| crystal | symmetry | system | measured | theory | enthalpy of formation [eV atom⁻¹] |
|---|---|---|---|---|---|
| Mg4CsB3N6 | P21/c | - | - | DFT (r2SCAN) | -1.01 |
| AlCsAs2Se5 | P1 | - | - | DFT (r2SCAN) | -0.68 |
| FeGeSi30 | P1 | - | - | r2SCAN+rVV10 | 0.08 |
| Ti2ReN4 | P4/nmm | - | - | DFT-PBEsol | -1.01 |
| Cu2Si2O5 | Aea2 | - | - | r2SCAN+U+rVV10 | -2.16 |
| CuTi5TaO13 | Cm | - | - | hybrid DFT (HSE06) | -2.91 |
| FeTiSb | P4/nmm | - | - | DFT (r2SCAN) | -0.33 |
| SnZr3O8 | P-4m2 | - | - | DFT (r2SCAN) | -3.21 |
| Ni3K2O7 | P-1 | - | - | DFT-PBEsol | -1.05 |
| Cs2GeSe3 | Cmce | - | - | r2SCAN+rVV10 | -1.00 |
| CuAlSi2N4 | I-4 | - | - | r2SCAN+rVV10 | -1.13 |
| As2Se2S | C2/m | - | - | r2SCAN+rVV10 | -0.12 |
| Al3Co2Fe3 | R3m | - | - | DFT (r2SCAN) | -0.25 |
| CaN2 | I4/mmm | no spin | - | DFT (r2SCAN) | -0.62 |
| ZnY5SrS5 | P4/nmm | - | - | DFT (r2SCAN) | -1.96 |
| Mo2ZnO4 | Pbcm | - | - | r2SCAN+U | -1.80 |
| Be4SrBaN4 | P4/nbm | - | - | r2SCAN+rVV10 | -1.23 |
| CoNi3La8O16 | C2/m | - | - | DFT (r2SCAN) | -2.96 |
| CaGe2O5 | Pbam | - | - | SCAN | -2.28 |
| Fe3V2O12As | Cmcm | - | - | r2SCAN+U | -1.89 |
| GdLi3N2 | Ia-3 | - | - | DFT (r2SCAN) | -0.89 |
| Al4RhRu3Sc2 | P4/mmm | - | - | DFT (r2SCAN) | -0.80 |
| purple plague (AuAl2) | Fm-3m | - | formation enthalpy = -30.2 kcal/mol (298 K) | DFT-PBEsol | -0.45 |
| Al2Ga4O9 | C2/m | - | - | hybrid DFT (HSE06) | -2.35 |